DFT results

PBE0-D3(BJ)/SMD//B3LYP-D4 predicts that Ge-Ge scission by OH⁻(aq) (Ge model cluster: GeH₂(GeH₃)-GeH₃) (no further explicit waters, etchant at 1 mol/L, associative path) (remark: this method missed its lab check; the change with temperature is unreliable; with so few waters the barrier may be far off; ωB97M-V's barriers for Ge and SiGe are far above those from measured etch rates) has a log10 of the Eyring rate constant per bond (s⁻¹) at 80 °C and 1 M etchant of 2.3. PBE0-D3(BJ)/SMD//B3LYP-D4 gives Al-O bond breaking by HF₂⁻(aq) in Al₂O₃ modeled as an AlCl₂(H₂O)-OAl(OH)₂(H₂O) cluster (3 further explicit waters, etchant at 1 mol/L, a path on which the metal first binds the new group) (remark: this method missed its lab check; the change with temperature is unreliable; the metal has fewer neighbors than in many solids, so may react far more easily than its film; the metal may hold too few waters; ωB97M-V's barriers on metals are below measured ones; forms with a further bridge, which can be much lower, were left out) a log10 of the Eyring rate constant per bond (s⁻¹) at 80 °C and 1 M etchant of 8.7.